* orthorhombic Ag2GeO3 [Pmmn]: PBEsol lowest zone-center optical phonon frequency (negative if imaginary) 37.31 cm-1
* monoclinic CdBeSSe [Cm]: PET-OMat-S (machine-learned potential) lowest zone-center optical phonon frequency (negative if imaginary) 43.08 cm-1
* cubic Co2NiSn [Fm-3m]: PBEsol lowest zone-center optical phonon frequency (negative if imaginary) 162.0 cm-1
* kappa-Co3AlC [Pm-3m]: PBEsol lowest zone-center optical phonon frequency (negative if imaginary) 186.2 cm-1
* orthorhombic CaZn2S2Te [Imm2]: PBE lowest zone-center optical phonon frequency (negative if imaginary) 35.74 cm-1
* orthorhombic ordered W0.5Mo0.5 [Cmmm], +2% (100) biaxial strain: EAM (force field) lowest zone-center optical phonon frequency (negative if imaginary) 144.0 cm-1
* fluorite-type NiSi2: PET-MAD-S 1.6 (machine-learned potential) lowest zone-center optical phonon frequency (negative if imaginary) 324.7 cm-1
* trigonal InGa2P3 [P3m1], -2.4% (11-20) biaxial strain: PET-OMAD-S (machine-learned potential) lowest zone-center optical phonon frequency (negative if imaginary) 46.71 cm-1
* trigonal ordered GaTe0.5Se0.5 [P-3m1], uniaxially strained by -1.5% along [1-100]: MACE-MPA-0+D3(BJ) (machine-learned potential) lowest zone-center optical phonon frequency (negative if imaginary) 22.00 cm-1
* MgZnSe2 [R3m]: PBE lowest zone-center optical phonon frequency (negative if imaginary) 50.91 cm-1
* rhombohedral Al2NP [R3m], uniaxially strained by -0.8% along [1-100]: PET-OMat-S (machine-learned potential) lowest zone-center optical phonon frequency (negative if imaginary) 157.9 cm-1
* cubic LiIn [Fd-3m]: LDA lowest zone-center optical phonon frequency (negative if imaginary) 140.4 cm-1